DFT results

amorphous InGaZn$_4$O$_7$ capped with amorphous Al$_2$O$_3$, O atom (bonded to 1 H at 1.00 Å, 1 Al at 1.91 Å and 2 Zn at 2.02 Å; bonded to the added H; 0.5 Å into the amorphous InGaZn4O7 from the interface) at W on Zn's site with added H (charge +5; 1.9 Å into the amorphous InGaZn4O7 from the interface) in a stack | HSE06 ΔSCF (remark: atoms' shifts narrowly missed their lab check; one small model of the interface; includes a wider rearrangement of the stack; an unsure alignment) | core-level O 1s binding-energy shift (relative to the mean line inside the amorphous InGaZn4O7 without the defect) 2.23 eV
Si in Fd-3m, interstitial Hf at the Lomer edge dislocation, Burgers vector 1/2⟨110⟩, line along ⟨110⟩, glide plane (001), core structure: 5/7 ring, one defect per 15.4 Å of line | r²SCAN (remark: the crystal between the cell's cores is strongly sheared) | distance from Hf to its nearest atom (at the core, charge 0) 2.61 Å | Löwdin charge of Hf (at the core, charge 0) 0.51 e | distance of its best site from the core's centre (charge 0) 1.6 Å | excess Voronoi volume of its best site in the clean core (charge 0) 11.7 %
H-decorated P_Si near the interface of a HfO$_2$/SiO$_2$ stack on Si$_{0.75}$Ge$_{0.25}$(001) strained to the Si lattice, 2.1 Å into the Si0.75Ge0.25 from interface 1, the upper (001) face of Si0.75Ge0.25 against SiO2 | HSE06 (remark: one site in one model; its depth differs with its charge; this method missed its lab check) | isotropic Si-29 hyperfine coupling of the atom with the most spin (charge state +1) -398.3 MHz
hexagonal TaB$_2$ (tantalum diboride) in P6/mmm, No. 191, Mo diffusion by exchange with a vacancy, on Ta's site, paired with a vacancy of Ta | r²SCAN (remark: not checked against measurements; the ideal crystal is unstable in this method) | solute-vacancy binding energy (positive if they attract) 0.02 eV
interstitial oxygen near the interface between amorphous Al$_2$O$_3$ and the underlying amorphous SiO$_2$, 0.3 Å into the amorphous SiO2 from interface 2, bonded to 1 Al + 1 O + 1 Si at charge 0, bonded to 3 Al at charge -2 | HSE06 (remark: one site in one model; a metastable level; its depth differs with its charge; this method missed its lab check) | transition level above valence band of amorphous SiO2 (-1/-2) 2.10 eV | transition level below conduction band of amorphous SiO2 (-1/-2) 5.37 eV
ZrN in Fm-3m, in shear on (110) along [001], other stresses relaxed | RPBE (remark: the same calculation in r2SCAN missed its lab check; in r2SCAN an instability sets in before the peak) | ideal shear strength (first peak of the true stress) 47.4 GPa
trigonal W$_2$C (ditungsten carbide) in P$\bar{3}$1m, No. 162, migration of the F interstitial, in the fastest direction, within the (001) plane, under 1 bar each of HF and H2, as if the solution stayed dilute and no compound formed | RPBE + harmonic transition-state theory on rescaled r2SCAN geometries and vibrations (remark: not checked against measurements; reaching this path from the most stable site may cost more) | log10 of the permeability in atoms/(m s) (100 °C) -42.1 | log10 of the permeability in atoms/(m s) (400 °C) -15.5 | log10 of the permeability in atoms/(m s) (800 °C) -3.1
amorphous 3:1:1 indium-gallium-zinc oxide, O atom (bonded to 4 In; 3.44 Å from the defect) at an O vacancy holding two H (charge +2; as one H on metal and a hydroxyl; the missing O was bonded to 1 In and 2 Ga; nearest metals Ga at 1.9 Å, Ga at 2.2 Å, In at 2.8 Å, In at 3.4 Å and In at 3.5 Å) | r²SCAN (remark: not checked against measurements; a learned potential made the glass; without the cell's charged background, about 0.2 eV higher per unit of positive charge; with the core hole its sign may differ) | initial-state O 1s binding-energy shift (relative to its element's mean in the defect-free film) 0.30 eV | initial-state O 1s binding-energy shift (relative to the same atom without the defect) 0.31 eV
HCOOH* → COOH* + H* on Rh(111) at a MeCp precoverage of 1.9 nm⁻², 1.57 nm² cell | harmonic transition-state theory on r2SCAN+rVV10//rev-vdW-DF2 (remark: the same calculation in rev-vdW-DF2 missed its lab check on clean surfaces' barriers; any barrier to entering the layer is left out; the slab's lower magnetic state isn't used) | log10 of the reaction probability per collision from the gas (300 °C, if the layer doesn't block it) -0.1
the aqueous cleavage of the Si-O bond of Si(OH)3-OPO(OH)2 (a cluster model of phosphosilicate glass) by H2F3⁻, 3 further explicit waters, etchant at 1 mol/L, an alternative to the lowest path found, associative path | LC-ωPBE-D3(BJ)/SMD//B3LYP-D4 (remark: this method missed its lab check) | Gibbs energy barrier at 25 °C (largest rise from the reactants or any minimum reached first) 45.8 kJ/mol
cubic W (tungsten) in Pm$\bar{3}$n, No. 223, Y diffusion by exchange with a vacancy, on W's site, paired with a vacancy of W | RPBE on r2SCAN geometries (remark: the same calculation in r2SCAN missed its lab check on differences between solutes) | activation energy of diffusion with equilibrium vacancies 5.57 eV | activation energy of diffusion at a fixed vacancy concentration 2.10 eV
α-alumina, Zr replacing Al, net spin 1 μB at charge 0 and 2 μB at charge -1 | HSE06 | mass-weighted displacement ΔQ between the charge states (0/-1) 1.22 amu^½ Å | largest displacement of an atom between the charge states (0/-1) 0.09 Å
aq. reaction producing NH$_3$ + GeF$_4$ from HF + GeF$_3$(NH$_2$), undissociated molecules at 1 mol/L in pure water, no explicit solvent | LC-ωPBE-D3(BJ)/SMD//B3LYP-D4 (remark: checked against only a few measurements; the continuum hydrates HF too weakly) | Gibbs energy of reaction at 25 °C 4.5 kJ/mol
clean Al(111), ordered monolayer of the alcohol C18H38O (R-OH → RO* + ½ H2, R = octadecyl) | optB88-vdW on rev-vdW-DF2 geometries (remark: not checked against measurements; a thicker slab binds a little more weakly; a small difference, which magnifies errors) | reaction energy per added molecule (on going from 3.63 to 4.15 per nm², negative if favourable) -3.7 eV | reaction energy per added molecule (on going from 4.15 to 4.84 per nm², negative if favourable) -3.2 eV
monoclinic hafnium oxide, complex of a H interstitial and Sn replacing Hf, net spin 0 μB at charge -1 and 1 μB at charge -2, in a metastable form at charge -1 | HSE06 (remark: one charge is never the lowest (negative U); the pair isn't bound at some charges; such values missed their lab check) | relaxation energy (charge -1, from the geometry of charge -2) 1.40 eV | Huang Rhys factor (charge -1, from the geometry of charge -2) 29 | effective phonon energy (charge -1, along the -1/-2 configuration coordinate) 44 meV | effective phonon energy (charge -2, along the -1/-2 configuration coordinate) 35 meV
hexagonal wurtzite CdS (P6₃mc) containing 5.5×10²⁰ In per cm³ on Cd sites, 2.78% of them, periodic array of neutral dopants, at the undoped r2SCAN+rVV10 lattice, no spin-orbit coupling | TASK on r2SCAN geometries (remark: not checked against measurements) | Fermi level above the conduction band edge 0.718 eV
clean Pd(111), ordered monolayer of the amine C10H6F17N (R-NH2 → RNH2*, R = 1H,1H,2H,2H-perfluorodecyl), 3.81 molecules per nm², 1 per cell | rev-vdW-DF2 (remark: this kind of calculation missed its lab check; r2SCAN+rVV10's magnetism here may be an artefact; such changes were mostly too negative) | change in work function on coating -1.68 eV
amorphous In-Ga-Zn oxide (In:Ga:Zn = 4:1:1), In atom (bonded to 5 O and 1 H; to 5 O without the defect; 2.09 Å from the defect) at interstitial H (charge -1; as H on metal; nearest metals In at 1.8 Å, In at 2.1 Å, Zn at 3.0 Å, In at 3.1 Å and In at 3.4 Å) | r²SCAN (remark: such values missed their lab check, which had only other elements; a learned potential made the glass; usually not the lowest form at this charge) | quadrupole coupling C_Q of ¹¹⁵In -352 MHz | field-gradient asymmetry η 0.42
wurtzite aluminum nitride, complex of a missing N atom and B replacing Al, charge 0, spin 1/2, about Cs symmetry, nucleus: Al with 4 N at 1.88 to 1.91 Å, 2.87 Å from the atom with the most spin, mean of 2 alike, the higher in isotropic coupling's size of 2 such | HSE06 (remark: the isotropic part lacks core polarization) | isotropic ²⁷Al hyperfine coupling a 39.0 MHz | axial ²⁷Al hyperfine coupling b (A∥ = a + 2b) 2.08 MHz
near-interface Si dangling bond with one Ge and two Si back-bonds at SiO$_2$-covered Si$_{0.5}$Ge$_{0.5}$(001) strained to Si, 0.8 Å into the Si0.5Ge0.5 from interface 2, total charge 0, reaction: Si• + HCl → Si-Cl + H | RPBE (remark: one path at one site in one model; the released atom ends up bonded, not free; not checked against measurements) | energy of the initial state relative to the neutral dangling bond alone and HCl in the gas 1.95 eV | energy of the final state relative to the neutral dangling bond alone and HCl in the gas 1.00 eV
hexagonal VSi$_2$ (vanadium disilicide) in P6$_2$22, No. 180, randomly located oxygen interstitial defects (O_i), 3.2 per 100 lattice sites, begun with parallel moments | LDA on PBEsol geometries (remark: the interstitials may not be on their most stable site) | mean size of an atom's magnetic moment 0.00 μB | largest size of an atom's magnetic moment 0.00 μB
amorphous Ga-Zn oxide (Ga:Zn = 5:1), O atom (bonded to 2 Ga and 1 Zn; 3.37 Å from the defect) at an O vacancy (charge +2; the missing O was bonded to 3 Ga; nearest metals Ga at 2.0 Å, Ga at 2.2 Å, Ga at 2.2 Å, Ga at 3.1 Å and Ga at 3.6 Å) | r²SCAN (remark: such values missed their lab check; a learned potential made the glass) | quadrupole coupling C_Q of ¹⁷O 5.18 MHz | field-gradient asymmetry η 0.14
the reaction Al(CH3)2Cl* → Al(CH3)2* + Cl* on Al-terminated Al3Ta(110) precovered with 8.6 Cl per nm², 1.4 nm² cell | harmonic transition-state theory on RPBE//rev-vdW-DF2 (remark: the layer has a lower arrangement that the search missed; the surface itself rearranges; the layer rearranges into a higher form than its reference, and a lower one may exist; may include a further rebuilding of the surface; may be too fast, as any rise to the separated fragments isn't counted) | log10 of the reaction probability per collision from the gas (300 °C, if the layer doesn't block it) -34.8
rutile tin dioxide, complex of Al replacing Sn and Al replacing Sn, charge -1, spin 1/2, about Cs symmetry, nucleus: Al with 6 O at 1.89 to 2.11 Å, part of the defect, 2.11 Å from the atom with the most spin | HSE06 (remark: the isotropic part lacks core polarization) | principal ²⁷Al hyperfine value (smallest in size) -11.8 MHz | principal ²⁷Al hyperfine value (middle in size) -14.4 MHz | principal ²⁷Al hyperfine value (largest in size) -14.5 MHz
rock-salt MgO with 1 Ti and 2 Li on Mg sites in a 16-formula-unit supercell, lowest arrangement found, stress-free, space group I4/mmm, pseudocubic axes a ≤ b ≤ c | PBEsol on r2SCAN+rVV10 geometries (remark: this method missed its lab check) | optical permittivity along a 3.47 | optical permittivity along b 3.46 | optical permittivity along c 3.46
bond-breaking step Mo(CO)6* → Mo(CO)5* + CO* on the Mo/Si-terminated (110) slab of tetragonal MoSi2 | optB88-vdW//rev-vdW-DF2 (remark: the same calculation in rev-vdW-DF2 missed its lab check; DFT didn't follow the whole path; the saddle is mainly another motion than the bond's breaking) | activation barrier from the adsorbed reactant 0.33 eV | energy of the transition state relative to the gas-phase reactant -0.84 eV
Fd-3m silicon host with oxygen impurities at 3.12% occupancy of the Si site (1.5×10²¹ cm⁻³), periodic array of neutral dopants, at the undoped r2SCAN lattice, site symmetry mm2, no spin-orbit coupling | HSE06 on r2SCAN geometries (remark: not checked against measurements; the host is distorted throughout the cell) | shift of the valence band edge on doping (aligned at the host's cores) -0.131 eV | spectral weight kept by the valence band edge 72 % | share of the valence band edge on O 1.8 % | shift of the conduction band edge on doping (aligned at the host's cores) 0.042 eV | spectral weight kept by the conduction band edge 90 % | share of the conduction band edge on O 1.6 %
OH-terminated α-cristobalite SiO$_2$(101), 4.9 single SiOH/nm², reaction O-H* + SbCl3 → O-SbCl2* + HCl (first ligand exchange), 1.63 nm² cell | r2SCAN+rVV10 (remark: not checked against measurements) | adsorption energy before reaction (negative if bound) -0.67 eV | reaction energy (from the separated reactants to the separated products) 0.21 eV | reaction energy (from the separated reactants to the separated products, at the best site found) -0.03 eV | reaction energy (from the separated reactants to the adsorbed products, before desorption) -0.18 eV | desorption energy of the gaseous product 0.39 eV
hydrogenated amorphous silicon carbide (SiC:H) with 42% H (modelled as Si40C44H60), reaction Si-CH3 + CH3OH → Si-OCH3 + CH4 of one molecule with one Si-CH3 bond, at one 1.88 Å bond picked as typical, with the attacked Si bonded to 4 C, and the leaving C to 3 H and 1 Si at angles of 106°, 108° and 120° to the bond | r2SCAN+rVV10 (remark: the glass is a bond-switching model) | zero-point correction to the energy of the molecule beside the bond before it reacts (relative to the free gas and the empty glass) 0.11 eV | zero-point correction to the transition-state energy (relative to the free gas and the empty glass) -0.04 eV | zero-point correction to the reaction energy (from the free gas and the empty glass, with the by-product removed to the gas) -0.01 eV
first intermediate, acid hydrolysis (H$_3$O⁺, aq.) of the Si-N bond of SiF$_3$-NHSiF$_3$, silicon nitride cluster, 3 further explicit waters, etchant at 1 mol/L, associative path; at this point: adduct | ωB97M-V/SMD//B3LYP-D4 | Si-N Wiberg bond order (bond to the leaving group) 0.74 | intrinsic atomic orbital charge on the central Si 2.01 e | intrinsic atomic orbital charge on the leaving N -1.23 e | Si-O Wiberg bond order (new bond) 0.41
zinc-blende Si$_{0.5}$Ge$_{0.5}$, Ag replacing Si, an ordered alloy, charge -1, spin 1, about C3v symmetry, nucleus: Ge with 3 Si at 2.36 to 2.39 Å and 1 Ag at 2.50 Å, 2.5 Å from the atom with the most spin, mean of 3 alike | r2SCAN on HSE06 geometries (remark: the ground state is unsure) | net spin on the atom (in its Voronoi cell) 0.249 electrons
wurtzite Zn0.67Mg0.33O with Ge on 4.17% of the cation sites and compensating vacancies on 4.17% of the cation sites, stress-free, one quasi-random Zn28Mg16Ge2O48 cell | r2SCAN+rVV10 | volume per cation site 23.38 Å³ | c/a ratio 1.578 | mean internal parameter u 0.3909